ωB97X-D3(BJ) predicts that the transition state of the gas-phase silylation Ir(hfac)(CO)2 + Si2H6 → Ir(SiH3)(CO)2 + SiH3OC(CF3)(CHC(CF3)(O)) (singlet path, step 2 of 2; hfac: hexafluoroacetylacetonate) has a Si–O separation for the bond created by the reaction of 1.85 angstrom and a Si-O MBO (bond formed on reaction) of 0.63. B3LYP-D4/C-PCM predicts that the first intermediate in the aqueous cleavage of the Si-O bond of Si(OH)3-OH by H3PO4 (2 further explicit waters, etchant at 1 mol/L, associative path; at this point: adduct) has a Si(central)–O(leaving) bond length of 1.692 angstrom. B3LYP-D4/C-PCM gives the first transition state in the aqueous cleavage of the Si-O bond of Si(OSiH3)F2-OSiH3 (a cluster model of SiO2) by OH⁻ (2 further explicit waters, etchant at 1 mol/L, associative path; at this point: Si-O forms and H transfer) a Si(central)–O(leaving) bond length of 1.609 angstrom, an imag. freq. (abs. value) of 473 cm⁻¹, a length of the forming Si–O bond of 2.481 angstrom and a ∠(incoming group···central atom–leaving group) of 81 °. B3LYP-D4/C-PCM predicts that the first intermediate in the cleavage of the Si–O bond of the SiO2 cluster model SiF3-OSiH3 by H3PO4 in aqueous solution (2 further explicit waters, etchant at 1 mol/L, associative path; at this point: adduct) has a Si(central)–O(leaving) bond length of 1.643 angstrom.